Calculated properties

La$_{2}$Ti$_{4}$O$_{11}$ (C2/c), for T = 600 K by r2SCAN => lattice thermal conductivity along the a axis 1.5 W m-1 K-1, lattice thermal conductivity along [010] 2.0 W m-1 K-1, κ$_{L}$,c 2.0 W m-1 K-1
Zn$_{5}$Se$_{4}$S (R3m) by r2SCAN + SOC => 900 K thermoelectric power (TEP) without doping -757 μV/K
InAsF$_{6}$ (R$\bar{3}$) by r2SCAN => formation energy from the elements -2.26 eV/atom
GaSbO4 (Cmmm) by r2SCAN => optical dielectric constant 4.09, ε$_{0}$ − ε$_{∞}$ 8.00, index of refraction (n) 2.02, birefringence Δn 0.134, normal-incidence reflectivity from ε$_{∞}$ 0.114, electronic dipole polarizability 7.82 Å³ per formula unit